Np4Te5 in No. 87 by DFT-r2SCAN (remark: the magnetic order is undecided) -> net magnetic moment μ 1.94 μB/atom
ScOF (scandium oxide fluoride) in No. 123 by r2SCAN+rVV10 -> net magnetic moment μ 0.00 μB/atom
IrLiO6Sr2 in No. 1 by DFT-r2SCAN (remark: the magnetic order is undecided) -> net magnetic moment μ 0.20 μB/atom
BIr6Zr2 in No. 225 by DFT-r2SCAN -> net magnetic moment μ 0.00 μB/atom